DFT results

formula & space group & case & lab value & method & remark & result \\
\hline
titanium monosilicide (TiSi) & Cmcm & - & TiSi (Pnma): band gap = 0 eV (metallic, no gap) & HSE12s & - & computed band gap 0.00 eV \\
Rh2Co5 & R-3m & - & - & DFT-r2SCAN & - & electronic density of states near the Fermi level (within about 0.2 eV) 0.968 states/eV per atom; spin polarization near the Fermi level -67.48 %; largest atomic spin magnetic moment 2.062 Bohr magnetons \\
CaIrO3-type magnesium metasilicate & - & nickel replacing magnesium (NiMg), 1 of 10 replaced & - & DFT-r2SCAN & - & net μ$_{spin}$ per cell 2 Bohr magnetons; largest atomic spin magnetic moment 1.630 Bohr magnetons \\
Sr$_{2}$MgZn & - & (110) film, thickness ≈ 14 Å, indices referred to the ordered cell, Ag substituted for the outermost Zn & - & DFT-HSE06 & - & electron work function 2.66 eV \\
marcasite-type ruthenium dinitride & - & (001) surface, t$_{film}$ = 6.7 Å & - & DFT-PBEsol & - & surface energy γ 1.73 J/m2 \\
tetragonal cesium pertechnetate & - & (100) surface, t$_{film}$ = 9.0 Å & - & SevenNet-l3i5 (machine-learned potential) & - & surface energy γ 0.20 J/m2 \\
ScInO$_{3}$ & R3 & neutral oxygen vacancy (VO) (site 2 of 2), 40-atom cell, chemical potentials of the pure elements & - & MACE-MPA-0 (machine-learned potential) & - & defect formation energy 4.12 eV \\
lanthanum sesquisulfide (La$_{2}$S$_{3}$) & C2/m & (010) surface, t$_{film}$ = 12.6 Å & - & DFT-HSE06 & - & surface energy γ 0.39 J/m2 \\
Cs$_{3}$PoSe & P-6 & antimony replacing polonium (SbPo) (site 2 of 2), 1 of 6 replaced & - & DFT-r2SCAN & doubtful: the cell may not be fully relaxed & unit cell dimension a 9.854 Å; unit-cell edge length c 6.050 Å \\
Fe$_{4}$As$_{4}$Sb$_{3}$P & Cm & - & - & DFT-PBEsol & - & electronic density of states near the Fermi level (within about 0.4 eV) 0.577 states/eV per atom; formation energy referenced to the P2/m phases of FeAsP and FeAsSb -4.306 meV per atom \\
YAlSn$_{2}$ & P4/mmm & neutral yttrium antisite on the aluminum site (YAl), 32-atom host supercell & - & DFT-r2SCAN & - & mean outward displacement of first-shell atoms from the defect site 0.070 Å; greatest distance moved by any host atom 0.251 Å \\
Ta7Nb7V7C12P2 & R3 & far pair & - & DFT-HSE06 & - & electronic density of states near the Fermi level (within about 0.4 eV) 0.372 states/eV per atom \\
Ag$_{4}$Al$_{3}$ & R3m & (11-20) surface, t$_{film}$ = 7.3 Å & - & SCAN+rVV10 & doubtful & electronic density of states near the Fermi level (within about 0.2 eV) 0.359 states/eV per atom \\
Mg3CdSn2O8 & C2/m & Al substituting for Sn, 1 in 4 & - & DFT-PBEsol & - & net μ$_{spin}$ per cell 0.963 Bohr magnetons; largest atomic spin magnetic moment 0.182 Bohr magnetons \\
Mg$_{3}$La$_{4}$Co$_{2}$ & P2/m & - & - & DFT-PBEsol & - & θ$_{D}$ from the mean sound velocity 197.9 K \\
Ir2AuSi2 & I4/mmm & As substituting for Si, 1 in 18 & - & HISS & - & electronic density of states near the Fermi level (within about 0.4 eV) 0.138 states/eV per atom \\
MgSc$_{3}$S & Pm-3m & manganese replacing magnesium (MnMg), 1 of 8 replaced & - & DFT-HSE06 & doubtful & electronic density of states near the Fermi level (within about 0.4 eV) 0.569 states/eV per atom; spin polarization near the Fermi level 2.16 %; net μ$_{spin}$ per cell 2.515 Bohr magnetons; largest atomic spin magnetic moment 4.880 Bohr magnetons \\
Zr$_{7}$Te & Fm-3m & - & - & DFT-HSE06 & - & electronic density of states near the Fermi level (within about 0.4 eV) 0.945 states/eV per atom \\
K$_{2}$CdCl$_{4}$ & C2/m & - & - & DFT-PBEsol & - & E$_{form}$ -1.64 eV per atom \\
Zn3Sb2 & P-1 & (100) surface, 16.9 Å film & - & DFT-HSE06 & - & computed band gap 0.77 eV \\
Y$_{10}$In$_{3}$Sn$_{3}$ & P-62m & zinc replacing tin (ZnSn), 1 of 6 replaced & - & DFT-r2SCAN & - & electronic density of states near the Fermi level (within about 0.4 eV) 0.789 states/eV per atom \\
Hf$_{6}$Te$_{7}$Se$_{5}$ & Pm & - & - & DFT (LDA) & doubtful: it includes the strain energy of another functional's geometry & formation energy referenced to the R-3m phases of HfSe$_{2}$ and HfTe$_{2}$ 10.88 meV per atom \\
zinc germanium nitride (ZnGeN$_{2}$) & I-42d & - & - & SOGGA & doubtful: it includes the strain energy of another functional's geometry & E$_{form}$ -0.34 eV per atom \\
V$_{2}$Ir$_{3}$Zn & P4/mmm & (101) surface, t$_{film}$ = 10.7 Å & - & rVV10 & - & electronic density of states near the Fermi level (within about 0.2 eV) 0.850 states/eV per atom \\
Cs$_{2}$PdH$_{2}$ & Pnnm & (001) surface, t$_{film}$ = 16.3 Å & - & DFT-r2SCAN & - & surface energy γ 0.20 J/m2 \\
CaCu4SbAs & Cmmm & - & - & DFT-HSE06 & - & computed band gap 0.00 eV \\
cesium hexachlorotantalate(V) (CsTaCl$_{6}$) & C2/m & - & - & DFT-PBEsol & - & atomic volume 32.0 Å3/atom \\
ZrGa$_{2}$Al & I-4m2 & (100) surface, t$_{film}$ = 7.7 Å & - & MACE-MPA-0 (machine-learned potential) & - & surface energy γ 1.53 J/m2 \\
Pb$_{6}$S$_{5}$Te & P2/m & (110) surface, t$_{film}$ = 7.3 Å & - & DFT-PBEsol & - & surface energy γ 0.39 J/m2 \\
LiVF$_{6}$ & C2/m & - & - & TASK & - & computed max. energy gap near E$_{F}$ 3.838 eV; computed HOMO-LUMO energy gap ΔE$_{HL}$ 3.838 eV \\
antimony selenoiodide (SbSeI) & P2$_{1}$/c & bromine replacing iodine (BrI), 1 of 12 replaced & undoped SbSeI (SbSI type, Pnma): band gap = 1.61 eV & r2SCAN+D4 & - & computed max. energy gap near E$_{F}$ 1.543 eV; computed HOMO-LUMO energy gap ΔE$_{HL}$ 1.543 eV \\
Pt$_{4}$Ni & I4/m & - & - & BEEF-vdW & - & magnetization M 0.35 μ_B/atom \\